Simulation summary

RPBE gives CoIr3Sn4 (No. 146) (remark: doubtful: it includes the strain energy of another functional's geometry) a formation energy of 0.01 eV per atom.
SevenNet-0+D3(BJ) (machine-learned potential) gives Hf3ZrSe8 (P-42m) a compression modulus of 106 GPa.